NiZn7 [Fm-3m] by r²SCAN => density of states at the Fermi level 0.21 per eV per atom
WCo [P6_3/mmc] by r²SCAN => density of states at the Fermi level 0.53 per eV per atom
Sc4GeBr6 [Pbam] by r2SCAN+rVV10 => density of states at the Fermi level 0.40 per eV per atom
Ca2NiRhN2 [Pmmm] by r²SCAN => density of states at the Fermi level 0.42 per eV per atom
Zr4NiIr [I422] by r²SCAN => density of states at the Fermi level 1.20 per eV per atom
Ba3InTe2O9 [P-3m1] by r²SCAN => density of states at the Fermi level 0.19 per eV per atom
TaFeSi [P-62m] by r²SCAN => density of states at the Fermi level 0.42 per eV per atom
rhombohedral perovskite LaNiO3 by r2SCAN+U => density of states at the Fermi level 0.13 per eV per atom